Computed values

CsCuTe₄Y₂ (No. 63); hybrid DFT (HSE06); theoretical minimum vertical gap between the valence and conduction bands 1.53 eV
AsK₂O₅V (No. 28); DFT (r2SCAN); theoretical minimum vertical gap between the valence and conduction bands 1.68 eV
Al₃ErGaMo₂ (No. 42); DFT (r2SCAN) (remark: 4f moments left out); net spin moment 0.00 μB/atom
Pt₂Rh₆WZn (No. 12); DFT (r2SCAN); average volume per atom 14.2 A^3/atom
Al₄Pt₂Sc (No. 123); DFT-PBE; net spin moment 0.00 μB/atom
LiMgN (No. 62); derived from the RPA on formation and cohesion (on PBEsol's orbitals); formation energy per nitrogen atom in the random phase approximation -2.26 eV
Mn2(BO3)(CO3) (P1); DFT (r2SCAN); mass per unit volume 3.92 g/cc; E_compound − E_competing phases 22 meV/atom; energy of cohesion 5.74 eV per atom
Cs₃ITe (No. 62); DFT-PBE; theoretical minimum vertical gap between the valence and conduction bands 1.68 eV
Fe₂NaO₆Pb (No. 1); DFT (r2SCAN); theoretical minimum vertical gap between the valence and conduction bands 0.74 eV
Cl₄CsRe (No. 15); hybrid DFT (HSE06); theoretical minimum vertical gap between the valence and conduction bands 3.01 eV
Zr4CoAl2 (Cmmm); DFT (r2SCAN); net spin moment 0.18 μB/atom
Mg₂N₂Zn (No. 156); DFT (r2SCAN); mass per unit volume 4.16 g/cc; E_compound − E_competing phases 39 meV/atom; energy of cohesion 3.48 eV per atom
KCr3O8 (C2/m); r2SCAN+rVV10; bulk modulus 38 GPa
BrFeMoO₄ (No. 129); r2SCAN+U; average volume per atom 18.4 A^3/atom
K4Ta3NbO12 (R-3m), compare: mixture; RPBE against the same mixture; RPBE formation energy with respect to the mixture of competing phases 6 meV/atom
PS₃V (No. 12); DFT (r2SCAN); formation energy per atom -0.79 eV per atom